DD-r2SCAN run on monoclinic Ga₂O₃, (C_O–V_O) defect complex, O sites with 4 Ga ligands, mean bond length 2.01 Å, and 3 Ga ligands, mean bond length 1.87 Å, net spin moment 1 μB when the charge is +3 and 0 μB when it is +2 (remark: one charge is never the lowest (negative U); the pair isn't bound at some charges; the host also self-traps holes; such values missed their lab check) finished: vertical photoluminescence energy for hole capture at charge +2 = 0.65 eV, vertical valence-band-to-defect transition energy, initial charge +3 = 3.29 eV
DD-r2SCAN run on monoclinic ZrO2 [P21/c], interstitial C, net spin 0 μB at charge +4 and 1 μB at charge +3, in a metastable form at charge +4 (remark: one charge is never the lowest (negative U); such values missed their lab check) finished: vertical emission energy for radiative electron capture at charge state +4 = 1.00 eV, optical ionization energy (vertical) for electron detrapping from charge +3 = 5.21 eV